First-principles data

At the DFT-r2SCAN level, GdFeB4 (Pbam) shows a nearest neighbours (B–B) of 1.70 Å, a nearest neighbours (Fe–B) of 2.25 Å and a nearest neighbours (Gd–B) of 2.61 Å.

According to DFT-r2SCAN, Nb₅Al₄ (P6₃/mcm) has a nearest neighbours (Nb–Al) of 2.63 Å and a nearest neighbours (Nb–Nb) of 2.73 Å.